| Crystal | System | Method | Remark | Result |
|---|---|---|---|---|
| N₂H₄ adsorbed on a bare AlN(101̄0) slab | molecularly adsorbed at 1.08 per nm² | r²SCAN+rVV10 | - | shortest bond length between an N atom of the adsorbate and an Al atom of the surface 2.08 angstrom; shortest H-bond length, N-H···N, measured from the adsorbate's H to the acceptor N 1.87 angstrom; largest change in d(N–H) from the free to the adsorbed molecule 0.054 angstrom; largest adsorption-induced change in N-N bond length 0.052 angstrom |
| HNEtMe adsorbed on bare NiAl(110) | molecularly adsorbed at 1.08 per nm² | rev-vdW-DF2 | - | shortest bond length between an N atom of the adsorbate and an Al atom of the surface 2.13 angstrom |
| adsorbed NO on Al-terminated RuAl(100) | - | rev-vdW-DF2 | - | closest N(ads)–Al(surf) contact 1.91 angstrom; closest N(ads)–Ru(surf) contact 2.31 angstrom; closest O(ads)–Al(surf) contact 1.95 angstrom; length of the N–O bond in the adsorbed state 1.57 angstrom |
| HNEt2 adsorbed on amorphous Al2O3 with 7.2 OH per nm² | coverage 0.90 per nm², intact | r²SCAN+rVV10 | one small patch, and a learned potential made the glass; the surface is metastable, as it has a lower form | shortest bond length between an N atom of the adsorbate and an Al atom of the surface 2.08 angstrom; largest change in d(C–N) from the free to the adsorbed molecule 0.040 angstrom; largest change in d(C–H) from the free to the adsorbed molecule -0.013 angstrom |
| CH₃CH(CH₃)NCCHN(ads) on CoAl(110) with Al/Co termination | - | rev-vdW-DF2 | - | closest N(ads)–Al(surf) contact 1.90 angstrom; closest N(ads)–Co(surf) contact 2.04 angstrom; closest C(ads)–Co(surf) contact 1.89 angstrom; closest C(ads)–Al(surf) contact 2.44 angstrom; longest intra-adsorbate C-C bond length 1.53 angstrom; longest C-N bond length in the adsorbate 1.49 angstrom |
| NH₃ adsorption complex on clean Al(111) | molecularly adsorbed at 0.91 per nm² | vdW-DF2 | - | shortest bond length between an N atom of the adsorbate and an Al atom of the surface 2.18 angstrom |
| CH₃CH(CH₃)NC(CH₃)N adsorbed on θ-CuAl₂(001) with Al termination | - | rev-vdW-DF2 | - | closest N(ads)–Al(surf) contact 1.89 angstrom; longest intra-adsorbate C-C bond length 1.53 angstrom; longest C-N bond length in the adsorbate 1.48 angstrom |
| N(CH₃)₃(ads) on RhAl(110) with Al/Rh termination | - | rev-vdW-DF2 | - | closest N(ads)–Al(surf) contact 2.20 angstrom; length of the C–N bond in the adsorbed state 1.48 angstrom |
| N₂(ads) on Al₃Sc(111) with Al/Sc termination | - | rev-vdW-DF2 | - | closest N(ads)–Al(surf) contact 1.89 angstrom; closest N(ads)–Sc(surf) contact 2.08 angstrom; N–N bond distance in the adsorbate 1.45 angstrom |
| NO adsorbed on Al-terminated Al3Ta(110) | - | rev-vdW-DF2 | - | closest N(ads)–Al(surf) contact 1.85 angstrom; closest N(ads)–Ta(surf) contact 2.07 angstrom; closest O(ads)–Al(surf) contact 1.78 angstrom; length of the N–O bond in the adsorbed state 1.46 angstrom |